Crystal, Symmetry, Functional, Result
TiSiC2, No. 160, PET-MAD-S 1.6+D3(BJ) (machine-learned potential), elastic stiffness c44 69.62 GPa; Hill-averaged Poisson ratio 0.266
MgYAg2, No. 123, MACE-MPA-0 (machine-learned potential), "elastic stiffness c44 28.61 GPa; Hill-averaged Poisson ratio 0.306; speed of sound (longitudinal, polycrystalline) 3.620 km s⁻¹; v_t (polycrystal) 1.915 km s⁻¹; elastic Debye temperature θ_D 229.5 K"
VFe4Pt5, No. 123, SevenNet-l3i5 (machine-learned potential), "elastic stiffness c44 74.77 GPa; Hill-averaged Poisson ratio 0.367; speed of sound (longitudinal, polycrystalline) 4.566 km s⁻¹; v_t (polycrystal) 2.094 km s⁻¹; elastic Debye temperature θ_D 291.3 K"
YPdBi2, No. 129, PET-OMAD-S (machine-learned potential), "elastic stiffness c44 27.39 GPa; Hill-averaged Poisson ratio 0.325; speed of sound (longitudinal, polycrystalline) 3.189 km s⁻¹; v_t (polycrystal) 1.624 km s⁻¹; elastic Debye temperature θ_D 187.2 K"
PtNi8, I4/mmm, PET-OMat-S (machine-learned potential), "elastic stiffness c44 123.0 GPa; Hill-averaged Poisson ratio 0.309; speed of sound (longitudinal, polycrystalline) 5.506 km s⁻¹; v_t (polycrystal) 2.896 km s⁻¹; elastic Debye temperature θ_D 428.5 K"
ordered ZrPtSn0.5Si0.5, No. 160, r2SCAN, "elastic stiffness c44 64.40 GPa; Hill-averaged Poisson ratio 0.305; speed of sound (longitudinal, polycrystalline) 5.017 km s⁻¹; v_t (polycrystal) 2.659 km s⁻¹; elastic Debye temperature θ_D 324.3 K"
In3Al2N4As, No. 160, PET-MAD-S 1.6 (machine-learned potential), "elastic stiffness c44 41.53 GPa; Hill-averaged Poisson ratio 0.333; empirically predicted hardness H_V 7.138 GPa; speed of sound (longitudinal, polycrystalline) 5.780 km s⁻¹; v_t (polycrystal) 2.893 km s⁻¹; elastic Debye temperature θ_D 387.0 K"
Ti3CoZn2, No. 123, MACE-MPA-0 (machine-learned potential), "elastic stiffness c44 32.01 GPa; Hill-averaged Poisson ratio 0.377; speed of sound (longitudinal, polycrystalline) 5.184 km s⁻¹; v_t (polycrystal) 2.302 km s⁻¹; elastic Debye temperature θ_D 315.3 K"